DFT results

monoclinic vanadium dioxyfluoride in Cc, at T = 600 K by r²SCAN => lattice thermal conductivity along the a axis 2.5 W/m-K, b-axis lattice thermal conductivity 2.5 W/m-K, lattice thermal conductivity κ<sub>l</sub> in the c direction 4.2 W/m-K
LuMoO4 in C2/c, at 300 K by r2SCAN+U => lattice thermal conductivity along the a axis 6.5 W/m-K, b-axis lattice thermal conductivity 4.9 W/m-K, lattice thermal conductivity κ<sub>l</sub> in the c direction 6.4 W/m-K
rhombohedral neodymium oxyfluoride, at T = 300 K by r²SCAN => κ<sub>ph</sub> 8.0 W/m-K, phonon thermal conductivity of the isotopically pure crystal 8.1 W/m-K, phonon thermal conductivity for a grain size of 100 nm 5.2 W/m-K, thermal diffusivity due to phonons 3.4 mm²/s, constant-volume heat capacity 2.36 MJ/(m³ K), C<sub>v</sub>-weighted anharmonic phonon linewidth as % of frequency 2.1
monoclinic InO<sub>8</sub>P<sub>2</sub>V in C2/m, at T = 300 K by r2SCAN+U => κ<sub>ph</sub> 11 W/m-K, phonon thermal conductivity of the isotopically pure crystal 11 W/m-K, phonon thermal conductivity for a grain size of 100 nm 6.6 W/m-K, thermal diffusivity due to phonons 4.5 mm²/s, constant-volume heat capacity 2.35 MJ/(m³ K), C<sub>v</sub>-weighted anharmonic phonon linewidth as % of frequency 1.3